{"formula": "(10-10)-oriented AuCuSn2 surface", "sg": "P-3m1", "case": "7.3 Å film", "xc": "WC", "density of states within about 0.2 eV of the Fermi level [states/eV per atom]": 0.622}
{"formula": "(100)-oriented GaAlP2 surface", "sg": "P-4m2", "case": "5.8 Å film", "xc": "PBEsol", "electron affinity [eV]": 5.13}
{"formula": "YAl5N6", "sg": "C2/m", "xc": "PBE", "mean electron mass [electron masses]": 0.39}
{"formula": "Hf5TiC6", "sg": "C2/m", "xc": "PBE", "density of states within about 0.4 eV of the Fermi level [states/eV per atom]": 0.149}
{"formula": "HfWN2", "sg": "P-6m2", "case": "neutral Hf antisite on the W site, 36-atom cell, from the pure elements", "xc": "r2SCAN", "defect formation energy [eV]": -3.07}
{"formula": "TiMoWReS8", "sg": "Pmm2", "xc": "PBE", "remark": "doubtful: it includes the strain energy of another functional's geometry", "energy of formation [eV per atom]": -0.76}
{"formula": "(110)-oriented Nb4TiN5 surface", "sg": "I4/mmm", "case": "4.4 Å film", "xc": "PET-MAD-S 1.6 (machine-learned potential)", "surface energy [J/m²]": 1.12}
{"formula": "ZnO", "sg": "F-43m", "xc": "PBE", "calculated widest gap near the Fermi level [eV]": 0.641, "calculated gap between filled and empty levels [eV]": 0.641, "measured": "band gap 3.27 eV (zinc blende)"}
{"formula": "HgZnTe2", "sg": "P3m1", "case": "neutral O interstitial, 36-atom cell", "xc": "PBE", "largest shift of a host atom [Å]": 0.493}
{"formula": "Ge5SiN8", "sg": "F-43m", "case": "neutral Ge vacancy (4-fold site), 28-atom cell, from the pure elements", "xc": "r2SCAN", "remark": "doubtful: it includes the strain energy of another functional's geometry", "defect formation energy [eV]": 8.91}
{"formula": "Si4Ge3C", "sg": "P-43m", "case": "In at the Si position, 1 in 16", "xc": "PBE", "density of states within about 0.4 eV of the Fermi level [states/eV per atom]": 0.177}
{"formula": "Hf2ZrTi3NiAl2", "sg": "Pm", "xc": "SevenNet-0 (machine-learned potential)", "energy of formation [eV per atom]": -0.31}
{"formula": "ScGa2AlN4", "sg": "P3m1", "xc": "HSE06", "calculated widest gap near the Fermi level [eV]": 3.576, "calculated gap between filled and empty levels [eV]": 3.576}
{"formula": "(010)-oriented Al2B2N3P surface", "sg": "Cm", "case": "5.4 Å film", "xc": "PET-MAD-S 1.6 (machine-learned potential)", "surface energy [J/m²]": 1.19}
{"formula": "NbS2Br2", "sg": "P-1", "case": "isolated sheet, 2 layers", "xc": "HSE06@PBE", "electron affinity [eV]": 3.42}
{"formula": "TiO2-II", "sg": "Pbcn", "case": "(100) surface, 4.5 Å film", "xc": "PBE", "remark": "doubtful: it includes the strain energy of another functional's geometry", "surface energy [J/m²]": 1.12, "measured": "TiO2 (rutile, P42/mnm): mean surface energy 2.2 J/m² (calorimetry)"}